Simulation summary

[r2SCAN meta-GGA] amorphous InGaZnO₄ with a low mass density of 5.53 g cm⁻³, Ga atom (neighbours O at 1.76, 1.88, 1.88 and 1.90 Å; nearest metal Ga at 2.97 Å), melt-quench model no. 5, without defects (remark: not checked against measurements; a learned potential made the glass): initial-state Ga 1s binding-energy shift (relative to its element's mean in the defect-free film) = -0.21 eV